Crystal	Symmetry	Case	Functional	Result	measured
tetragonal ordered In0.5Al0.5P	P-4m2	uniaxial [001] strain of -1%	PBEsol+D3(BJ)	volume per atom 22.5 Å^3/atom	-
hexagonal TiO2 (titanium oxide)	P6222	under biaxial strain of -4.5% in the (11-20) plane, other dimensions fixed	DFT-PBEsol	theoretical direct gap Eg,dir 3.921 eV	unstrained TiO2 (anatase, I41/amd): smallest direct gap = 3.5 eV
monoclinic Sr2MnV2O9 (strontium manganese vanadium oxide)	P21	-	PBE+U	net spin moment 0.21 μ_B/atom	-
InBi	P4/nmm	+2.4% uniaxial strain along [001], other dimensions held	DFT-PBEsol	average DOS within approximately ±0.2 eV of the Fermi level 0.266 states/eV per atom; energy difference ΔE with respect to the unstrained lattice 1.745 meV per atom; uniaxial tensile stress (negative in compression) 0.912 GPa	-